Task: estimate the DFT (PBEsol) result for rhombohedral ZrLa2MgO6 [R3].
Answer: min. optical phonon freq. at Γ (imag. as negative) 63.07 cm⁻¹, ⟨ε∞⟩ 4.812, long-wavelength index of refraction (isotropic average) 2.194 and birefringence (ne − no) -0.087

Task: estimate the DFT-LDA result for hexagonal niobium diboride [P63/mmc].
Answer: atomic volume 9.5 A^3/atom

Task: estimate the hybrid DFT (HSE06) result for rhombohedral SnMg4S4Te [R3m] (cell parameters taken from Cd4SnS4Te).
Answer: calculated band gap Eg 1.45 eV

Q: What does rVV10 give for rhombohedral Co3ZnY2 [R-3m] (remark: doubtful)?
A: The atomic volume is 16.4 A^3/atom.